First-principles data

We ran r2SCAN on FeCoSi (space group P-3m1) and found that its energy of formation is -0.35 eV per atom.
When NaFeGe2O6 pyroxene is calculated with r²SCAN+U, the energy of formation is -1.93 eV per atom.